First-principles data

Within DD-PBE0, H_i in a-In-Ga-Zn-O (In:Ga:Zn = 1:1:2) (simulation cell of 162 atoms, sample ID 6, Fermi level at the conduction band bottom, energies vs. ½H2) (remark: a learned potential made the glass; the activation energy is too high, to judge by measurements) is found to have a lowest formation energy plus long-range migration barrier (charge +1) of 0.69 eV. An O atom (bonded to 4 Zn; 3.67 Å from the defect) at an O vacancy holding one H (charge +1; as H on metal; the missing O was bonded to 1 Ga and 3 Zn; nearest metals Zn at 1.8 Å, Zn at 1.9 Å, Zn at 2.3 Å, Ga at 2.8 Å and Zn at 3.3 Å) in amorphous oxide with a metal composition of In:Ga:Zn = 1:3:6 was studied in r²SCAN (remark: such values missed their lab check; a learned potential made the glass), where its quadrupole coupling C_Q of ¹⁷O equals 2.61 MHz and its field-gradient asymmetry η equals 0.60. The reaction Si-H + HF → Si-F + H2 of one molecule with one Si-H bond in a-SiCN:H with 21 at.% H (modeled as Si46N32C26H28) (local environment of one 1.48 Å bond selected for low product-state energy: target Si linked to 1 H and 3 N, outgoing H to 1 Si) was studied in r2SCAN on r2SCAN+rVV10 geometries (remark: not checked against measurements; the glass is a bond-switching model; this glass's gap and easiest reactions may be those of defects), where its energy of the molecule beside the bond before it reacts (relative to the free gas and the empty glass) equals -0.33 eV. the Zn(SiH3) + H channel of gas-phase ZnH(SiH3) dissociation was studied in B2GP-PLYP-D3(BJ)//ωB97X-D3(BJ) (remark: not checked against measurements), where its bond dissociation energy at 0 K equals 3.12 eV. the gas-phase reaction Si(NMe2)3(OMe) → SiH(NMe2)3 + HCHO was studied in transition-state theory on ωB97M(2)//PBE0-D3(BJ) (remark: not checked against measurements), where its log10 of the high-pressure rate constant in s⁻¹ (200 °C) equals -22.4, its log10 of the high-pressure rate constant in s⁻¹ (300 °C) equals -16.3 and its log10 of the high-pressure rate constant in s⁻¹ (400 °C) equals -12.0. As on Zn's site in wurtzite ZnO (P63mc) (charge +2, spin 1/2, about C3v symmetry, nucleus: As with 4 O at 1.79 to 1.86 Å, part of the defect and with the most spin) was studied in r2SCAN on HSE06 geometries (remark: this charge is never the stable one; the isotropic part lacks core polarization; in a test radical the isotropic part was over 25% off the all-electron value), where its isotropic ⁷⁵As hyperfine coupling a equals 4329 MHz and its axial ⁷⁵As hyperfine coupling b (A∥ = a + 2b) equals 22.3 MHz. Within rev-vdW-DF2 with spin-orbit coupling, a GaSe-type AlTe monolayer on a polar α-In2Se3 monolayer (1×1 on 1×1 cells, the polar layer strained to fit, the polar layer's dipole towards GaSe-type AlTe, which lies on its fourfold side) (remark: not checked against measurements) is found to have a conduction band offset (GaSe-type AlTe's edge minus the polar layer's) of 0.595 eV and a conduction band edge of GaSe-type AlTe relative to the vacuum below the polar layer of -4.988 eV. Within HSE, a substitutional fluorine impurity (F_O) in amorphous InGaZnO4 prepared by melt quenching at 270 K/ps (averaged over 3 defect sites whose anion is coordinated to 2 In and 1 Ga, electron chemical potential at the CBM, atomic reservoirs ½F2 and ½O2) (remark: a learned potential made the glass; not checked against measurements) is found to have a formation energy (charge +1) of -0.56 eV.